DFT results

According to r2SCAN, Sr2SeSO2 (Cc) (remark: doubtful: it includes the strain energy of another functional's geometry) has a formation enthalpy of -1.93 eV atom⁻¹.

According to PET-MAD-S 1.6 (machine-learned potential), PtPd3SiGe3 (Pm) (+1% biaxial strain in the (001) plane) has a total energy per atom referenced to zero strain of 1.793 meV/atom and an average in-plane stress (tensile positive) of 1.782 GPa.

At the PBE level, GeSi7 (R3m) shows a cell length a of 3.889 angstrom, a c of 38.10 angstrom, a density of 2.688 g cm⁻³ and an average nearest-neighbor distance ⟨d_NN⟩ of 2.372 angstrom.

According to GFN1-xTB (tight binding), SnSi5C4Ge2 (P3m1) (+3% biaxial strain in the (10-10) plane) has an average volume per atom of 15.6 Å^3/atom.

At the PBEsol level, Sr2HfTiO6 (Amm2) (-0.8% biaxial strain in the (010) plane) shows an electron effective mass m* of 1.78 m_0.

According to HSE06@PBE, SrPbH4 (P4/nmm) has a theoretical minimum direct band gap of 1.284 eV.

According to PBE, In4PN3 (P-43m) has an empirically estimated Vickers hardness of 6.211 GPa, a longitudinal wave speed c_L in a polycrystal of 5.061 km/s, a transverse acoustic velocity v_T in polycrystalline form of 2.633 km/s and a Debye temperature (elastic) of 331.0 K.

According to rigid-ion Morse (force field), Ti3SiO8 (C2/m) (-1% biaxial strain in the (001) plane) has an average volume per atom of 9.8 Å^3/atom.

According to r²SCAN+rVV10, TaWN2 (P3m1) has a mean density of states in a window of roughly ±0.2 eV centred on E_F of 0.578 states/eV per atom.

According to revTPSS, TaCuAl10 (R-3) has a mean density of states in a window of roughly ±0.4 eV centred on E_F of 0.426 states/eV per atom.

At the HSE06 level, GaAl2As3 (P3m1) (+1.2% biaxial strain in the (0001) plane) shows a theoretical minimum direct band gap of 1.701 eV.

According to PBE, Au9Ag2CuIn3 (P3m1) (at 2 GPa) has a mean density of states in a window of roughly ±0.4 eV centred on E_F of 0.322 states/eV per atom.